First-principles data

r2SCAN run on NiAl2 (Fm-3m) finished: N(E) within ~0.2 eV of E_F = 0.413 states/eV per atom, average electron speed at the Fermi level = 9.315 10⁵ m/s
PBE run on rhombohedral ordered Si0.5Ge0.125Sn0.375 (R3m), biaxial ε_∥ = +0.8%, (0001) plane finished: N(E) within ~0.2 eV of E_F = 0.166 states/eV per atom, energy difference ΔE with respect to the unstrained lattice = 1.135 meV atom⁻¹, average of the two in-plane principal stresses (tension taken as positive) = 0.828 GPa
PBEsol run on tetragonal Al4CuIr (P4/mmm) finished: N(E) within ~0.2 eV of E_F = 0.409 states/eV per atom
vdW-DF-C09 run on cubic TlCuAuLi (F-43m), keeping the LiAuCuAl lattice finished: N(E) within ~0.2 eV of E_F = 0.227 states/eV per atom, average electron speed at the Fermi level = 13.33 10⁵ m/s
r2SCAN run on hexagonal SiC (P-6m2) finished: N(E) within ~0.2 eV of E_F = 0.266 states/eV per atom, average electron speed at the Fermi level = 11.49 10⁵ m/s
PBE run on trigonal MnAuCs2Cl6 (P-3m1), pressure: 4 GPa finished: N(E) within ~0.2 eV of E_F = 0.382 states/eV per atom, near-E_F spin polarization = 75.20 %, largest on-site spin moment = 3.935 μB
PBEsol run on orthorhombic PbAlY (Cmcm) finished: N(E) within ~0.2 eV of E_F = 0.405 states/eV per atom
PBEsol run on rhombohedral Ga3InP2Sb2 (R3m), keeping the InAl3P2Sb2 lattice (remark: doubtful) finished: N(E) within ~0.2 eV of E_F = 0.032 states/eV per atom
PBE run on SrSnRhO4 (I4mm) (remark: doubtful) finished: N(E) within ~0.2 eV of E_F = 0.363 states/eV per atom
SCAN run on orthorhombic HFeS2 (Cmcm), pressure: 12 GPa (remark: doubtful) finished: N(E) within ~0.2 eV of E_F = 0.574 states/eV per atom
rSCAN run on cubic TiLaO3 (Pm-3m), pressure: 3 GPa finished: N(E) within ~0.2 eV of E_F = 0.390 states/eV per atom
PBE run on Ag2CoSn (Fm-3m) (remark: doubtful: the run may have ended in a false, metastable or unconverged electronic or spin state) finished: N(E) within ~0.2 eV of E_F = 0.798 states/eV per atom, average electron speed at the Fermi level = 3.419 10⁵ m/s, near-E_F spin polarization = -62.57 %, largest on-site spin moment = 1.588 μB
LDA run on rhombohedral Al3PtRu4Ti2 (R3m) finished: N(E) within ~0.2 eV of E_F = 0.341 states/eV per atom
PBE run on Ta3Zr3Sb2 (Pmm2) finished: N(E) within ~0.2 eV of E_F = 1.178 states/eV per atom
PBEsol run on orthorhombic Ag2FBr (Amm2) (remark: doubtful) finished: N(E) within ~0.2 eV of E_F = 0.096 states/eV per atom
PBEsol run on zinc-blende BiGa finished: N(E) within ~0.2 eV of E_F = 0.108 states/eV per atom, arithmetic mean of the Voigt and Reuss shear moduli = 21.27 GPa, E_Hill = 54.60 GPa, elastic tensor component C11 = 60.89 GPa, elastic tensor component C12 = 32.67 GPa, elastic tensor component C44 = 27.99 GPa
PBEsol run on TaP (P-6m2), +2.4% biaxial strain in the (0001) plane finished: N(E) within ~0.2 eV of E_F = 0.171 states/eV per atom, average electron speed at the Fermi level = 4.136 10⁵ m/s, energy difference ΔE with respect to the unstrained lattice = 16.61 meV atom⁻¹, average of the two in-plane principal stresses (tension taken as positive) = 6.989 GPa
PBEsol run on VNbS4 (Cmmm), at 2 GPa finished: N(E) within ~0.2 eV of E_F = 0.636 states/eV per atom
PBEsol run on L10 FeNi (P4/mmm), biaxial ε_∥ = -2%, (001) plane finished: N(E) within ~0.2 eV of E_F = 0.637 states/eV per atom, average electron speed at the Fermi level = 4.465 10⁵ m/s, near-E_F spin polarization = -23.73 %, largest on-site spin moment = 2.445 μB, energy difference ΔE with respect to the unstrained lattice = 7.765 meV atom⁻¹, average of the two in-plane principal stresses (tension taken as positive) = -5.500 GPa; vs experiment: unstrained Fe0.5Ni0.5 (alloy, Fm-3m): ordered moment = 2.6 μB (for Fe, neutron diffraction and magnetometry)
PBE run on rhombohedral Na2Br3 (R-3c) finished: N(E) within ~0.2 eV of E_F = 1.266 states/eV per atom
revPBE run on TaTe2, free-standing 2D crystal, keeping the PtTe2 lattice finished: N(E) within ~0.2 eV of E_F = 0.796 states/eV per atom
PBEsol run on tetragonal ZnLa6SiC2 (P4/mmm) finished: N(E) within ~0.2 eV of E_F = 0.992 states/eV per atom
PBE run on B2 ZnEr (Pm-3m), -2% axial strain in the [110] direction finished: N(E) within ~0.2 eV of E_F = 7.931 states/eV per atom, average electron speed at the Fermi level = 0.465 10⁵ m/s, near-E_F spin polarization = -92.31 %, largest on-site spin moment = 2.407 μB
WC run on hexagonal CuNiZr (P-62m) finished: N(E) within ~0.2 eV of E_F = 0.725 states/eV per atom
LDA (VWN) run on MoPtSe4 (P-6m2) finished: N(E) within ~0.2 eV of E_F = 0.527 states/eV per atom
PBE run on orthorhombic Mo2Ti (Fmmm) finished: N(E) within ~0.2 eV of E_F = 1.063 states/eV per atom, average electron speed at the Fermi level = 4.490 10⁵ m/s
r²SCAN+rVV10 run on hexagonal Pd2Ge (P-62m) finished: N(E) within ~0.2 eV of E_F = 0.206 states/eV per atom
WC run on monoclinic Sn9C (Cm) finished: N(E) within ~0.2 eV of E_F = 0.146 states/eV per atom
PBE run on monoclinic ordered NiSi0.25Ge0.75 (Pm), +1% axial strain in the [010] direction finished: N(E) within ~0.2 eV of E_F = 0.330 states/eV per atom, tension-positive uniaxial stress = 0.650 GPa
PBE run on monoclinic MoWCr2N4 (Cm), biaxial ε_∥ = -1.2%, (100) plane finished: N(E) within ~0.2 eV of E_F = 0.650 states/eV per atom, energy difference ΔE with respect to the unstrained lattice = 5.569 meV atom⁻¹, average of the two in-plane principal stresses (tension taken as positive) = -7.913 GPa
r2SCAN run on hexagonal Cu5Ni4Co (P-6m2), biaxial ε_∥ = -1.5%, (0001) plane (remark: doubtful) finished: N(E) within ~0.2 eV of E_F = 1.032 states/eV per atom
LDA run on rhombohedral B2NAs (R3m), keeping the B2NP lattice finished: N(E) within ~0.2 eV of E_F = 0.069 states/eV per atom